First-principles data

Crystal  Symmetry  Method  Result
Ge$_9$K$_4$O$_{20}$  I4$_1$/a  r2SCAN  first-order pressure coefficient of the electronic gap 75.2 meV/GPa; calculated bandgap volume deformation potential α$_V$ -4.47 eV; calculated volume deformation potential of the minimum direct band gap -4.59 eV; bulk modulus B 59.4 GPa
LaO$_6$Y$_3$  Ia$\bar{3}$  r2SCAN  first-order pressure coefficient of the electronic gap 28.3 meV/GPa; calculated bandgap volume deformation potential α$_V$ -4.04 eV; calculated volume deformation potential of the minimum direct band gap -4.25 eV; bulk modulus B 143 GPa
Li$_2$PSe$_4$Tl  I$\bar{4}$2m  r²SCAN+rVV10  first-order pressure coefficient of the electronic gap -6.5 meV/GPa; calculated bandgap volume deformation potential α$_V$ 0.19 eV; calculated volume deformation potential of the minimum direct band gap 0.96 eV; bulk modulus B 28.7 GPa
AgCoF$_6$Zn  Cc  r²SCAN+U  first-order pressure coefficient of the electronic gap -80.2 meV/GPa; calculated bandgap volume deformation potential α$_V$ 3.69 eV; calculated volume deformation potential of the minimum direct band gap 3.69 eV; slope of ln(magnetic moment) vs. ln(volume) 0.14; bulk modulus B 46.1 GPa
Tutton salt Rb$_2$Co(SeO$_4$)$_2$·6H$_2$O  -  r²SCAN+U  first-order pressure coefficient of the electronic gap -62.4 meV/GPa; calculated bandgap volume deformation potential α$_V$ 1.61 eV; calculated volume deformation potential of the minimum direct band gap 1.62 eV; slope of ln(magnetic moment) vs. ln(volume) -0.01; bulk modulus B 25.9 GPa
Ag$_2$F$_8$Ge  C2/m  r²SCAN+rVV10  first-order pressure coefficient of the electronic gap -21.2 meV/GPa; calculated bandgap volume deformation potential α$_V$ 1.04 eV; calculated volume deformation potential of the minimum direct band gap 1.09 eV; slope of ln(magnetic moment) vs. ln(volume) 0.07; bulk modulus B 49.1 GPa
N$_9$NbSi$_2$Sr$_7$  P2$_1$/m  r2SCAN  first-order pressure coefficient of the electronic gap -4.0 meV/GPa; calculated bandgap volume deformation potential α$_V$ 0.37 eV; calculated volume deformation potential of the minimum direct band gap 0.37 eV; bulk modulus B 91.4 GPa
monoclinic CsCrAs2O7  P21/c  r²SCAN+U  first-order pressure coefficient of the electronic gap 44.1 meV/GPa; calculated bandgap volume deformation potential α$_V$ -2.53 eV; calculated volume deformation potential of the minimum direct band gap -2.52 eV; slope of ln(magnetic moment) vs. ln(volume) 0.04; bulk modulus B 57.4 GPa
C$_{12}$F$_{18}$InK$_3$O$_{12}$  P$\bar{3}$  r2SCAN  first-order pressure coefficient of the electronic gap -87.5 meV/GPa; calculated bandgap volume deformation potential α$_V$ 0.91 eV; calculated volume deformation potential of the minimum direct band gap 0.91 eV; bulk modulus B 10.4 GPa
O$_7$P$_2$Sr$_2$  C2/m  r2SCAN  first-order pressure coefficient of the electronic gap 49.0 meV/GPa; calculated bandgap volume deformation potential α$_V$ -4.00 eV; calculated volume deformation potential of the minimum direct band gap -4.72 eV; bulk modulus B 81.6 GPa
MnRhVSe4  P1  r2SCAN  first-order pressure coefficient of the electronic gap -34.2 meV/GPa; calculated bandgap volume deformation potential α$_V$ 2.11 eV; calculated volume deformation potential of the minimum direct band gap 2.29 eV; slope of ln(magnetic moment) vs. ln(volume) 0.37; bulk modulus B 61.7 GPa
K$_3$NO$_4$  Pnma  r2SCAN  first-order pressure coefficient of the electronic gap 161 meV/GPa; calculated bandgap volume deformation potential α$_V$ -6.64 eV; calculated volume deformation potential of the minimum direct band gap -6.64 eV; bulk modulus B 41.3 GPa